DFT results

| Compound | Case | Method | Result |
|---|---|---|---|
| pair of neutral Cs and Re atoms in vacuum | lowest electronic state found | scalar-relativistic r2SCAN | relative energy E_rel of the second-lowest vs. the lowest electronic configuration found at 1.5 Å 0.02 eV; relative energy E_rel of the second-lowest vs. the lowest electronic configuration found at 1.6 Å 0.01 eV; relative energy E_rel of the second-lowest vs. the lowest electronic configuration found at 1.8 Å 0.40 eV; relative energy E_rel of the second-lowest vs. the lowest electronic configuration found at 2 Å 0.58 eV; relative energy E_rel of the second-lowest vs. the lowest electronic configuration found at 2.2 Å 0.05 eV; relative energy E_rel of the second-lowest vs. the lowest electronic configuration found at 2.4 Å 0.36 eV |
| an isolated pair of neutral Se and In atoms | lowest electronic state found | scalar-relativistic r2SCAN | relative energy E_rel of the second-lowest vs. the lowest electronic configuration found at 0.3 Å 0.32 eV; relative energy E_rel of the second-lowest vs. the lowest electronic configuration found at 0.6 Å 0.09 eV; relative energy E_rel of the second-lowest vs. the lowest electronic configuration found at 2.2 Å 0.98 eV |
| pair of neutral Na and Te atoms in vacuum | lowest electronic state found | scalar-relativistic r2SCAN | relative energy E_rel of the second-lowest vs. the lowest electronic configuration found at 2.2 Å 0.19 eV; relative energy E_rel of the second-lowest vs. the lowest electronic configuration found at 2.4 Å 0.43 eV |
| pair of neutral Te atoms in vacuum | lowest electronic state found | scalar-relativistic r2SCAN | relative energy E_rel of the second-lowest vs. the lowest electronic configuration found at 2 Å 0.98 eV; relative energy E_rel of the second-lowest vs. the lowest electronic configuration found at 2.2 Å 0.96 eV; relative energy E_rel of the second-lowest vs. the lowest electronic configuration found at 2.4 Å 0.94 eV |
| pair of neutral S and Os atoms in vacuum | lowest electronic state found | scalar-relativistic r2SCAN | relative energy E_rel of the second-lowest vs. the lowest electronic configuration found at 1.5 Å 0.47 eV; relative energy E_rel of the second-lowest vs. the lowest electronic configuration found at 1.6 Å 0.12 eV; relative energy E_rel of the second-lowest vs. the lowest electronic configuration found at 1.8 Å 0.04 eV; relative energy E_rel of the second-lowest vs. the lowest electronic configuration found at 2 Å 0.15 eV |
| pair of neutral Sc and Hf atoms in vacuum | lowest electronic state found | scalar-relativistic r2SCAN | relative energy E_rel of the second-lowest vs. the lowest electronic configuration found at 1.5 Å 0.06 eV; relative energy E_rel of the second-lowest vs. the lowest electronic configuration found at 1.6 Å 0.34 eV; relative energy E_rel of the second-lowest vs. the lowest electronic configuration found at 1.8 Å 0.02 eV; relative energy E_rel of the second-lowest vs. the lowest electronic configuration found at 2 Å 0.30 eV; relative energy E_rel of the second-lowest vs. the lowest electronic configuration found at 2.2 Å 0.10 eV |
| an isolated pair of neutral Li and Cs atoms | lowest electronic state found | scalar-relativistic r2SCAN | relative energy E_rel of the second-lowest vs. the lowest electronic configuration found at 0.1 Å 0.07 eV; relative energy E_rel of the second-lowest vs. the lowest electronic configuration found at 0.125 Å 0.55 eV; relative energy E_rel of the second-lowest vs. the lowest electronic configuration found at 0.2 Å 0.73 eV; relative energy E_rel of the second-lowest vs. the lowest electronic configuration found at 0.25 Å 0.48 eV; relative energy E_rel of the second-lowest vs. the lowest electronic configuration found at 0.3 Å 0.75 eV; relative energy E_rel of the second-lowest vs. the lowest electronic configuration found at 0.4 Å 0.13 eV |
| pair of neutral Be and Ga atoms in vacuum | lowest electronic state found | scalar-relativistic r2SCAN | relative energy E_rel of the second-lowest vs. the lowest electronic configuration found at 1.6 Å 0.79 eV; relative energy E_rel of the second-lowest vs. the lowest electronic configuration found at 1.8 Å 0.12 eV; relative energy E_rel of the second-lowest vs. the lowest electronic configuration found at 2 Å 0.38 eV; relative energy E_rel of the second-lowest vs. the lowest electronic configuration found at 2.2 Å 0.51 eV |